Calculated properties

Crystal  Case  Method  Remark  Solute energy relative to that at its most favourable site in bulk Ru (negative values indicate a segregation tendency) [eV]
interstitial C at the asymmetric 86° grain boundary (8 -9 1 5)/(4 -3 -1 -15) in hcp Ru  site ranked 1 of 84 from the most stable by a learned potential, 0.97 solute atoms per nm²  r²SCAN  not checked against measurements  -1.64